First-principles data

With r²SCAN molecular dynamics, we obtain for the recoil ejection of MoS from the surface of (110) surface of molybdenum, initially bare, with 4.8 sulfur atoms added per square nanometer (MoS with its shared ligands kicked outward normal to the surface, its Mo bonded to 10 surface Mo and 1 surface S atoms, its S atoms making 2 bonds to surface Mo, Mo 1.74 Å under the uppermost atom, 0.84 nm², 0 K, one run at 11.47 eV recoil) a force pulling the MoS back (at 13.99 fs) of 4.48 eV/Å, a force pulling the MoS back (at 27.81 fs) of 3.68 eV/Å, a force pulling the MoS back (at 42.6 fs) of 3.14 eV/Å, a force pulling the MoS back (at 59.45 fs) of 2.47 eV/Å, a force pulling the MoS back (at 79.73 fs) of 2.29 eV/Å and a force pulling the MoS back (at 105.84 fs) of 1.92 eV/Å.